According to BEEF-vdW, IrNiSn4 [P4/mmm] (on the lattice of CoNiSn4) has an average DOS within approximately ±0.2 eV of the Fermi level of 0.351 states/eV per atom. At the hybrid DFT (HSE06) level, CsVS2 [C2/c] (-1% uniaxial strain along [010]) shows a largest atomic spin magnetic moment of 0.015 Bohr magnetons.